First-principles data

ordered TiGe0.25Si0.75 (R3, No. 146)
functional: DFT (LDA)
formation enthalpy: -0.57 eV/atom

TaNb2CN2 (P-6m2, No. 187)
functional: DFT (PBEsol)
formation enthalpy: -1.02 eV/atom

SnSrZr2O6 (Amm2, No. 38)
functional: DFT (PBEsol)
formation enthalpy: -2.95 eV/atom

RbAu3Se2 (P-3m1, No. 164)
functional: DFT (PBEsol)
formation enthalpy: -0.36 eV/atom

InGaP2 (P4/mmm)
functional: PW91
formation enthalpy: 0.20 eV/atom

ordered Sn0.4Si0.6C (R3m, No. 160)
functional: TPSS
remark: doubtful: it includes the strain energy of another functional's geometry
formation enthalpy: 0.22 eV/atom

ordered Sn0.2Si0.8C (R3m, No. 160)
functional: DFT (PBE)
formation enthalpy: 0.05 eV/atom

LaYAlScO6 (R3, No. 146)
functional: DFT (PBEsol)
formation enthalpy: -3.33 eV/atom

ordered GeS0.5Se0.5 (P4/mmm, No. 123)
functional: DFT (PBE)
formation enthalpy: -0.19 eV/atom

AuAlAsI (R3m, No. 160)
functional: SCAN
formation enthalpy: -0.34 eV/atom

MgCd3Se2Te2 (P3m1, No. 156)
functional: PBE+D3
remark: doubtful: it includes the strain energy of another functional's geometry
formation enthalpy: -0.62 eV/atom

ordered Sn0.1Si0.4Ge0.5 (Cm, No. 8)
functional: DFT (PBEsol)
formation enthalpy: 0.04 eV/atom

Co3Fe2Ni5 (P4/mmm, No. 123)
functional: SevenNet-0 (machine-learned potential)
formation enthalpy: 0.07 eV/atom

Zr4AgCu (C2/m, No. 12)
functional: DFT (PBEsol)
formation enthalpy: -0.11 eV/atom

K2TaVO6 (P4mm, No. 99)
functional: DFT (LDA)
remark: doubtful: it includes the strain energy of another functional's geometry
formation enthalpy: -2.83 eV/atom

SnZn3S4 (P4/mmm, No. 123)
functional: PET-OMat-S (machine-learned potential)
formation enthalpy: -0.41 eV/atom